compound & system & method & remark & result \\
\hline
shorted capacitor of polar (Pca21) Hf0.5Zr0.5O2 (001) on Ti-ended TiN(111) and under RuAl(110) & 8 cation planes thick, ordered alloy, rock-salt TiN and CsCl-type RuAl strained to fit the film, abrupt single-domain model, polarization counted from cubic fluorite, polarized toward the top interface, at the interface that the polarization points toward & r²SCAN+rVV10 & not checked against measurements; the film reconstructed here & interlayer spacing between the last cation layer of the film and the first electrode layer 2.43 Å; buckling Δz of the first electrode plane 0.45 Å; Bader charge summed over the near half of the electrode, per interface area 0.35 e/nm²; average Bader charge of the film's outermost O atoms -1.38 e; greatest out-of-plane protrusion of the film's O atoms past its interfacial cation layer 0.94 Å \\
short-circuited Rh(001)/PbTiO₃(001)/Rh(001) capacitor with a tetragonal P4mm film & 16 cation planes thick, ending in TiO2 below and PbO above, fcc Rh strained to fit the film, abrupt single-domain model, polarized away from the top interface, at the interface that the polarization points away from & r²SCAN+rVV10 & not checked against measurements & interlayer spacing between the last cation layer of the film and the first electrode layer 2.52 Å; buckling Δz of the first electrode plane 0.27 Å; Bader charge summed over the near half of the electrode, per interface area 1.08 e/nm²; average Bader charge of the film's outermost O atoms -1.14 e; greatest out-of-plane protrusion of the film's O atoms past its interfacial cation layer 0.38 Å \\
shorted FeCAP made of (001)-oriented Pca21 Hf₀.₅Zr₀.₅O₂ and (111)-oriented, titanium-terminated TiN electrodes & 8 cation planes thick, ordered alloy, rock-salt TiN strained to fit the film, abrupt single-domain model, polarization counted from cubic fluorite, with Al in place of the metal of the electrode's first plane at its top interface, polarized toward the top interface, at the interface that the polarization points toward & r²SCAN+rVV10 & not checked against measurements; the film became distorted at an interface; the film reconstructed here & interlayer spacing between the last cation layer of the film and the first electrode layer 2.66 Å; buckling Δz of the first electrode plane 0.36 Å; Bader charge summed over the near half of the electrode, per interface area 5.47 e/nm²; average Bader charge of the film's outermost O atoms -1.51 e; greatest out-of-plane protrusion of the film's O atoms past its interfacial cation layer 1.71 Å \\
(0001)-oriented wurtzite-type AlN between Ru(0001) electrodes at zero bias & 8 cation planes thick, hcp Ru strained to fit the film, abrupt single-domain model, with 1/3 N removed for each outermost cation at its top interface, polarized toward the top interface, at the interface that the polarization points toward & r²SCAN+rVV10 & not checked against measurements; the film reconstructed here & interlayer spacing between the last cation layer of the film and the first electrode layer 2.07 Å; buckling Δz of the first electrode plane 0.07 Å; Bader charge summed over the near half of the electrode, per interface area -11.22 e/nm²; average Bader charge of the film's outermost N atoms -2.47 e; greatest out-of-plane protrusion of the film's N atoms past its interfacial cation layer -1.10 Å \\
Pt(111)/wz-Al₀.₆₇Sc₀.₃₃N(0001)/Pt(111) heterostructure under short-circuit conditions & 8 cation planes thick, ordered alloy with zigzag chains of the rarer cation, fcc Pt strained to fit the film, abrupt single-domain model, with Ta in place of the metal of the electrode's first plane at its top interface, polarized away from the top interface, at the interface that the polarization points away from & r²SCAN+rVV10 & not checked against measurements; an electrode reconstructed & interlayer spacing between the last cation layer of the film and the first electrode layer 2.54 Å; buckling Δz of the first electrode plane 0.10 Å; Bader charge summed over the near half of the electrode, per interface area 5.37 e/nm²; average Bader charge of the film's outermost N atoms -2.10 e; greatest out-of-plane protrusion of the film's N atoms past its interfacial cation layer 0.85 Å \\
shorted FeCAP made of (001)-oriented Pca21 Hf₀.₅Zr₀.₅O₂ and (111)-oriented, tantalum-terminated TaN electrodes & 8 cation planes thick, ordered alloy, rock-salt TaN strained to fit the film, abrupt single-domain model, polarization counted from cubic fluorite, with 1 O added for each outermost cation at its top interface, polarized toward the top interface, at the interface that the polarization points away from & r²SCAN+rVV10 & not checked against measurements; an electrode reconstructed & interlayer spacing between the last cation layer of the film and the first electrode layer 2.80 Å; buckling Δz of the first electrode plane 0.14 Å; Bader charge summed over the near half of the electrode, per interface area 5.05 e/nm²; average Bader charge of the film's outermost O atoms -1.35 e; greatest out-of-plane protrusion of the film's O atoms past its interfacial cation layer 1.60 Å \\
(0001)-oriented wurtzite-type Ga₀.₆₇Sc₀.₃₃N between Re(0001) electrodes at zero bias & 8 cation planes thick, ordered alloy with zigzag chains of the rarer cation, hcp Re strained to fit the film, single domain, at the interface that the polarization points toward & r²SCAN+rVV10 & not checked against measurements; an interface reacted & interlayer spacing between the last cation layer of the film and the first electrode layer 2.45 Å; buckling Δz of the first electrode plane 0.20 Å; Bader charge summed over the near half of the electrode, per interface area -1.73 e/nm²; average Bader charge of the film's outermost N atoms -1.64 e; greatest out-of-plane protrusion of the film's N atoms past its interfacial cation layer -0.61 Å \\
a shorted capacitor of wurtzite Ga0.67Sc0.33N (0001) between Al-ended RhAl(001) electrodes & 8 cation planes thick, ordered alloy with zigzag chains of the rarer cation, CsCl-type RhAl strained to fit the film, abrupt single-domain model, at the interface that the polarization points toward & r²SCAN+rVV10 & not checked against measurements & interlayer spacing between the last cation layer of the film and the first electrode layer 2.69 Å; buckling Δz of the first electrode plane 0.22 Å; Bader charge summed over the near half of the electrode, per interface area 0.80 e/nm²; average Bader charge of the film's outermost N atoms -1.66 e; greatest out-of-plane protrusion of the film's N atoms past its interfacial cation layer -0.57 Å \\
short-circuited Al(001)/PbTiO₃(001)/Al(001) capacitor with a tetragonal P4mm film & 16 cation planes thick, ending in TiO2 below and PbO above, fcc Al strained to fit the film, abrupt single-domain model, polarized toward the top interface, at the interface that the polarization points away from & r²SCAN+rVV10 & not checked against measurements & interlayer spacing between the last cation layer of the film and the first electrode layer 2.29 Å; buckling Δz of the first electrode plane 0.00 Å; Bader charge summed over the near half of the electrode, per interface area 7.43 e/nm²; average Bader charge of the film's outermost O atoms -1.43 e; greatest out-of-plane protrusion of the film's O atoms past its interfacial cation layer 0.46 Å \\
TaN(111)/t-HfO₂(100)/TaN(111) capacitor (P42/nmc film, Ta-terminated electrodes) under short-circuit boundary conditions & 8 cation planes thick, clamped to the polar phase's lattice, pseudocubic indices, fourfold axis in the plane along the polar phase's long axis, rock-salt TaN strained to fit the film, abrupt single-domain model, at the narrower of its two interfaces & r²SCAN+rVV10 & not checked against measurements; an electrode reconstructed; the film reconstructed here & interlayer spacing between the last cation layer of the film and the first electrode layer 2.66 Å; buckling Δz of the first electrode plane 0.20 Å; Bader charge summed over the near half of the electrode, per interface area 4.54 e/nm²; average Bader charge of the film's outermost O atoms -1.35 e; greatest out-of-plane protrusion of the film's O atoms past its interfacial cation layer 1.49 Å \\
orthorhombic (Pca2_1) HfO₂(001) ferroelectric capacitor with Mo(110) electrodes at zero bias & 8 cation planes thick, bcc Mo strained to fit the film, abrupt single-domain model, polarization counted from cubic fluorite, with 1/2 H added for each outermost cation at its top interface, polarized away from the top interface, at the interface that the polarization points away from & r²SCAN+rVV10 & not checked against measurements & interlayer spacing between the last cation layer of the film and the first electrode layer 2.92 Å; buckling Δz of the first electrode plane 0.23 Å; Bader charge summed over the near half of the electrode, per interface area 4.69 e/nm²; average Bader charge of the film's outermost H atoms -0.50 e; average Bader charge of the film's outermost O atoms -1.24 e; greatest out-of-plane protrusion of the film's H atoms past its interfacial cation layer 1.93 Å \\
short-circuited RuAl(110)/Hf₀.₅Zr₀.₅O₂(001)/RuAl(110) capacitor with a ferroelectric Pca2_1 film & 8 cation planes thick, ordered alloy, CsCl-type RuAl strained to fit the film, abrupt single-domain model, polarization counted from cubic fluorite, with 1/2 F added for each outermost cation at its top interface, polarized away from the top interface, at the interface that the polarization points toward & r²SCAN+rVV10 & not checked against measurements; the film reconstructed here & interlayer spacing between the last cation layer of the film and the first electrode layer 2.42 Å; buckling Δz of the first electrode plane 0.51 Å; Bader charge summed over the near half of the electrode, per interface area 0.25 e/nm²; average Bader charge of the film's outermost O atoms -1.38 e; greatest out-of-plane protrusion of the film's O atoms past its interfacial cation layer 0.90 Å \\
ferroelectric orthorhombic (Pca2_1) Hf₀.₅Zr₀.₅O₂(111) sandwiched between short-circuited Pt(111) electrodes & 6 cation planes thick, ordered alloy, fcc Pt strained to fit the film, abrupt single-domain model, polarization counted from cubic fluorite, with 1/2 N added for each outermost cation at its top interface, polarized away from the top interface, at the interface that the polarization points toward & r²SCAN+rVV10 & not checked against measurements; an electrode reconstructed & interlayer spacing between the last cation layer of the film and the first electrode layer 2.77 Å; buckling Δz of the first electrode plane 0.32 Å; Bader charge summed over the near half of the electrode, per interface area -1.53 e/nm²; average Bader charge of the film's outermost O atoms -1.22 e; greatest out-of-plane protrusion of the film's O atoms past its interfacial cation layer 0.84 Å \\
short-circuited CoSi₂(001)/Hf₀.₅Zr₀.₅O₂(001)/CoSi₂(001) capacitor with a ferroelectric Pca2_1 film and Si-terminated electrodes & 8 cation planes thick, ordered alloy, fluorite-type CoSi2 strained to fit the film, abrupt single-domain model, polarization counted from cubic fluorite, with 1/2 H added for each outermost cation at its top interface, polarized toward the top interface, at the interface that the polarization points away from & r²SCAN+rVV10 & not checked against measurements; the electrode is strained by up to 5.1% & interlayer spacing between the last cation layer of the film and the first electrode layer 2.83 Å; buckling Δz of the first electrode plane 0.11 Å; Bader charge summed over the near half of the electrode, per interface area 3.91 e/nm²; average Bader charge of the film's outermost O atoms -1.50 e; greatest out-of-plane protrusion of the film's O atoms past its interfacial cation layer 1.21 Å \\